the reaction HCHO* → HCO* + H* on Ru(0001) precovered with 5.9 CH3 per nm², 1.02 nm² cell / RPBE//rev-vdW-DF2 (remark: any barrier to entering the layer is left out) / E_TS − E(gas-phase reactant): -0.20 eV